DFT results

Zr(CH3O)(CH3)/ZrSi2(021) (c < a < b setting, Si-terminated) | RPBE//rev-vdW-DF2 (remark: the same calculation in rev-vdW-DF2 missed its lab check) | energy of formation from Zr(s), CH4(g), H2O(g) and H2(g) -0.06 eV
AlN, complex formed by germanium on the aluminum site and yttrium on the aluminum site, defect charge 0, electron spin 1/2, point symmetry ~C1 | HSE06 (remark: this charge is never the stable one) | total net spin on aluminum atoms 0.14 electrons | total net spin on germanium atoms 0.28 electrons | total net spin on nitrogen atoms 0.47 electrons | total net spin on yttrium atoms 0.12 electrons
gas-phase reaction TiH(OMe)3 → Ti(OMe)3 + H | PBE0-D3(BJ) (remark: not checked against measurements) | molar reaction entropy Δ_rS_m at 298 K and 1 bar 129 J/(mol K)
H-passivated Ge(001)-(2×1), reaction SiH2Cl2(g) + H* → SiH2Cl* + HCl(g) (exchange with a surface group; the molecule's Si atom gives one of its own H atoms to the leaving group, and takes the surface's) at a surface Sn atom next to Ge, periodic surface cell, 2.56 nm² | r2SCAN+rVV10 | zero-point correction to E_a from the adsorbed state -0.06 eV | zero-point energy correction to the transition-state energy relative to the separated reactants -0.04 eV | ΔZPE_ads before reaction 0.02 eV | zero-point vibrational contribution to the energy of reaction, from isolated reactants to isolated products -0.03 eV
hydroxylated α-Al2O3(0001) (15.3 bridging OH/nm²), band of the bend of OH bonded to two Al (mixed with the Al-O stretch of OH bonded to two Al; the 3rd highest in wavenumber of 4 such; 2 modes per cell) at the reacting site after the step O-H* + Hf(MeCp)2Me(OMe) → O-Hf(MeCp)2(OMe)* + CH4, supercell cross-section 1.4 nm² | PBEsol (remark: not checked against measurements; the product may have lower forms; less sure, as it couples to atoms that were held) | out-of-plane IR intensity per cell 53 km/mol
a free-standing (101) film of 6 cation layers cut from tetragonal (P42/nmc) Hf0.5Zr0.5O2, indexed on a 3.6 × 3.6 × 5.2 Å cell, Hf and Zr in alternate planes, with 2 H2O taken up on each face, doped with 1 Sr for Hf and 1 O vacancy per 45 Å² cell, dopants in the second cation layer at the face with the higher vacuum level before doping | LDA on r2SCAN+rVV10 geometries (remark: not checked against measurements; includes a lasting rearrangement of the host) | solution energy with chemical potentials set by B1 SrO and m-HfO2 -0.606 eV per Sr
hexagonal La2O3 (P-3m1), Si on La's site next to interstitial O, charge 0, spin 1/2, about C1 symmetry | DD-PBE0 on HSE06 geometries (remark: this charge is never the stable one) | total net spin on lanthanum atoms 0.00 electrons | total net spin on oxygen atoms 1.00 electrons | total net spin on silicon atoms 0.00 electrons
amorphous In-Ga-Zn oxide (In:Ga:Zn = 4:1:1), O atom (bonded to 2 In and 1 Ga at 1.86 to 2.12 Å), defect-free, quenched sample 7 | r2SCAN with semicore states (remark: such values missed their lab check; a learned potential made the glass) | oxygen-17 quadrupolar coupling C_Q 4.09 MHz
α-cristobalite SiO2(101) with 4.9 single silanols per nm², C atom (in C7H17HfN2O2; bonded to 2 H, N and C; one of 2 alike) of the adsorbed product of the step O-Hf(NEtMe)3* + HCOOH → O-Hf(NEtMe)2(O2CH)* + HNEtMe (earlier: Hf(NEtMe)4 binds at O-H and loses NEtMe as HNEtMe), coverage 0.61 per nm² | HSE06 ΔSCF on r2SCAN+rVV10 geometries (remark: not checked against measurements; the product may have lower forms) | shift in C 1s core binding energy relative to carbon attached to 2 H, N and another C in Hf(NMeEt)4 gas 0.02 eV
a-In-Zn-O (cation ratio In:Zn = 5:1), O atom (bonded to 4 In; 2.81 Å from the defect) at interstitial H (charge -1; as H on metal; nearest metals In at 1.8 Å, In at 2.3 Å, In at 2.4 Å, In at 3.6 Å and In at 3.7 Å) | r²SCAN (remark: not checked against measurements; a learned potential made the glass; usually not the lowest form at this charge; includes a lasting rearrangement of the glass; without the cell's charged background, about 0.2 eV higher per unit of positive charge; with the core hole its sign may differ) | O 1s XPS binding energy shift (initial-state approximation) referenced to the mean of all O sites in the defect-free film 0.45 eV | O 1s binding energy shift in the initial-state approximation, relative to the same atom without the defect 0.27 eV
second transition state in the aqueous cleavage of the Sn-O bond of Sn(CH3)(OH)2-OSn(OH)2CH3 (a cluster model of a tin-oxo resist) by HF, 3 further explicit waters, etchant at 1 mol/L, a path on which the metal first binds the new group; at this point: Sn-O breaks | ωB97M-V/SMD//B3LYP-D4 | Sn(central)–O(leaving) Wiberg index 0.07 | intrinsic atomic orbital (IAO) charge on the Sn center 1.87 e | IAO partial charge of the leaving oxygen atom -0.91 e
substitutional P on the Ru site in amorphous Ru80P20, mean of the per-site values | r²SCAN (remark: a learned potential made the glass) | Bader charge of P -0.20 e | QTAIM atomic volume of P 12.9 Å³ | magnetic moment of P 0 Bohr magnetons | nearest-neighbor distance of P 2.34 Å